## stibnite (antimony sulfide), Li<sub>i</sub>
HSE results
remark: this charge state isn't settled
shortest Li–S separation, defect charge -1: 2.31 Å